## Li$_{23}$Sr$_{6}$ (Fm$\bar{3}$m)
r²SCAN results
formation energy per atom: -0.01 eV per atom